Formula	Space group	Theory	Result
Y6RhZn5	Cmmm, no. 65	DFT (r2SCAN)	mean atoms-in-molecules (AIM) basin volume for Y 17.0 Å³; mean atoms-in-molecules (AIM) basin volume for Rh 31.1 Å³; mean atoms-in-molecules (AIM) basin volume for Zn 26.4 Å³
CaFe2In9	P6/mmm, no. 191	DFT (r2SCAN)	mean atoms-in-molecules (AIM) basin volume for Ca 18.7 Å³; mean atoms-in-molecules (AIM) basin volume for Fe 15.3 Å³; mean atoms-in-molecules (AIM) basin volume for In 25.9 Å³
CsTlBeF4	P21/m	DFT (r2SCAN)	mean atoms-in-molecules (AIM) basin volume for Cs 34.9 Å³; mean atoms-in-molecules (AIM) basin volume for Tl 27.0 Å³; mean atoms-in-molecules (AIM) basin volume for Be 1.3 Å³; mean atoms-in-molecules (AIM) basin volume for F 16.1 Å³
BaNiBiAs	P4/nmm	r2SCAN+rVV10	mean atoms-in-molecules (AIM) basin volume for Ba 28.2 Å³; mean atoms-in-molecules (AIM) basin volume for Ni 14.1 Å³; mean atoms-in-molecules (AIM) basin volume for Bi 37.5 Å³; mean atoms-in-molecules (AIM) basin volume for As 26.8 Å³
Rb3FeS3	Cmce, no. 64	r2SCAN+rVV10	mean atoms-in-molecules (AIM) basin volume for Rb 28.9 Å³; mean atoms-in-molecules (AIM) basin volume for Fe 11.5 Å³; mean atoms-in-molecules (AIM) basin volume for S 36.8 Å³
MgMnO2	P21/m, no. 11	r2SCAN+U	mean atoms-in-molecules (AIM) basin volume for Mg 4.6 Å³; mean atoms-in-molecules (AIM) basin volume for Mn 9.3 Å³; mean atoms-in-molecules (AIM) basin volume for O 13.3 Å³
KTa(PO4)2	P-3	DFT (r2SCAN)	mean atoms-in-molecules (AIM) basin volume for K 22.1 Å³; mean atoms-in-molecules (AIM) basin volume for Ta 8.8 Å³; mean atoms-in-molecules (AIM) basin volume for P 2.9 Å³; mean atoms-in-molecules (AIM) basin volume for O 17.0 Å³
C8H19NO8	P-1	r2SCAN+rVV10	mean atoms-in-molecules (AIM) basin volume for C 6.9 Å³; mean atoms-in-molecules (AIM) basin volume for H 4.0 Å³; mean atoms-in-molecules (AIM) basin volume for O 16.4 Å³; mean atoms-in-molecules (AIM) basin volume for N 10.4 Å³
Sc2Te3	P21/m	r2SCAN+rVV10	mean atoms-in-molecules (AIM) basin volume for Sc 11.8 Å³; mean atoms-in-molecules (AIM) basin volume for Te 42.0 Å³
TbCd3	Cmcm, no. 63	DFT (r2SCAN)	mean atoms-in-molecules (AIM) basin volume for Tb 19.3 Å³; mean atoms-in-molecules (AIM) basin volume for Cd 24.6 Å³
Y6Ge3Se2S	C2/m, no. 12	DFT (r2SCAN)	mean atoms-in-molecules (AIM) basin volume for Y 16.1 Å³; mean atoms-in-molecules (AIM) basin volume for Ge 34.2 Å³; mean atoms-in-molecules (AIM) basin volume for Se 33.0 Å³; mean atoms-in-molecules (AIM) basin volume for S 30.5 Å³
Tl3Cd2UTe6	C2/m, no. 12	r2SCAN+rVV10	mean atoms-in-molecules (AIM) basin volume for Tl 31.0 Å³; mean atoms-in-molecules (AIM) basin volume for Cd 20.2 Å³; mean atoms-in-molecules (AIM) basin volume for U 22.3 Å³; mean atoms-in-molecules (AIM) basin volume for Te 39.1 Å³